P42/nmc-phase HfO2 whose cation sites are 6.25% Ba and whose O sites are 3.12% vacant, the vacancies compensating the dopant (epitaxial constraint: polar phase (001), biaxial strain 0%, orientation of lowest energy for this phase, 1 SQS, Hf30Ba2O62) was studied in r²SCAN+rVV10 (remark: the tetragonal cell is distorted, and is tetragonal only on average), where its density equals 10.169 g cm⁻³ and its effective frequency of the polar phonons equals 266 cm^-1.